First-principles data

- parallel bilayer of BN with its upper layer shifted 1/6 of the cell's long diagonal from Ab Ab stacking, under a vertical pressure of 8 GPa, sites lettered from the bottom, anions in capitals, Ab Bc is at 1/3: r2SCAN+rVV10 (remark: not checked against measurements) energy (enthalpy) relative to Ab Bc stacking 49.38 meV per unit cell, spacing of the atomic planes bounding the van der Waals gap 3.035 Å, potential step ΔV (upper minus lower vacuum) 78.7 mV